PBE0 gives a copper–indium defect pair (CuZn–InZn) in wurtzite ZnO (P6₃mc) a transition level above valence band (+1/0) of 2.66 eV.
HSE06 gives NpH3CPO5 (P-1) a calculated layer band gap of 3.66 eV.